Calculated properties

compound, symmetry, theory, incompressibility [GPa]
Fe2Zn2OTe3, C222, PET-OMat-S (machine-learned potential), 41